DFT results

Crystal; Symmetry; Case; Functional; Remark; Residual resistivity ρ0 [micro-ohm cm]; Ratio of residual resistivity ρ0 to defect content [μΩ cm per % of sites]
nickel monosilicide; No. 62; randomly distributed C interstitials, defect-to-lattice-site ratio 6.2:100, initialized at the site selected by a machine-learned force field, phonons excluded, orientational average; LDA + Kubo-Greenwood on PBEsol geometries; "not checked against measurements; the interstitials may not be on their most stable site; another site could change it twofold or more; many defects may have changed form on relaxing; a cell changed shape, which a film might not allow"; 135; 22